DFT results

formula; system; functional; remark; result
bare monoclinic HfO2(-111); "C atom (bonded to 3 H and N; one of 4 alike) of intact adsorbed SiMe2(NMe2)2, coverage 0.76 per nm²"; r2SCAN ΔSCF on r2SCAN+rVV10 geometries; "not checked against measurements; at best metastable, as a reacted form is lower"; core-level C 1s binding-energy shift (relative to C bonded to 3 H and N in gaseous SiMe2(NMe2)2) 0.02 eV
clean diamond C(100)(2×1), symmetric-dimer reconstruction; "C atom (in CH3O; bonded to 3 H and O) of reacted MeOH (split into CH3O (on C) and H (on C)), surface coverage 0.99 nm⁻²"; HSE06 ΔSCF on r2SCAN+rVV10 geometries; "not checked against measurements; other products may be lower"; core-level C 1s binding-energy shift (relative to C bonded to 3 H and O in gaseous MeOH) -0.83 eV
α-cristobalite SiO₂(101) with 4.9 Q³ silanols/nm²; "C atom (in a molecule with no bond to the surface; bonded to 3 H and Si; one of 6 alike) of intact adsorbed SiMe3(NHSiMe3), surface coverage 0.61 nm⁻²"; r2SCAN ΔSCF on r2SCAN+rVV10 geometries; not checked against measurements; core-level C 1s binding-energy shift (relative to C bonded to 3 H and Si in gaseous SiMe3(NHSiMe3)) -0.15 eV
clean Ir(111); "C atom (in CO; bonded to O, and to Ir of the surface) of the adsorbed product of the step Ni(CO)4 → Ni(CO)3* + CO*, surface coverage 0.98 nm⁻²"; RPBE ΔSCF on r2SCAN+rVV10 geometries; "not checked against measurements; the product may have lower forms"; core-level C 1s binding-energy shift (relative to C bonded to O and Ni in gaseous Ni(CO)4, after adding the adsorbate-free surface's work function) -2.39 eV